Calculated properties

* underdense amorphous InGaZnO<sub>4</sub> of density 5.24 g/cm³, Ga atom (with a share of the trapped electrons; neighbours O at 1.86, 1.87 and 1.91 Å; nearest metal In at 2.64 Å; 2.85 Å from the defect) at interstitial H (charge -1; as a hydroxyl; nearest metals Zn at 2.7 Å, In at 2.8 Å, Ga at 2.8 Å, In at 3.0 Å and Zn at 3.1 Å): HSE06 ΔSCF on r2SCAN geometries (remark: not checked against measurements; a learned potential made the glass; metals trap two of the electrons, and in HSE06 such forms are almost never as stable as charge +1; includes a lasting rearrangement of the glass; without the cell's charged background, about 0.2 eV higher per unit of positive charge) core-level Ga 2p binding-energy shift (relative to its element's mean in the defect-free film) -0.61 eV